When At4CdMg (space group #17) (4:4 superlattice) is calculated with DFT-HSE06, the formation energy is -1.12 eV atom⁻¹.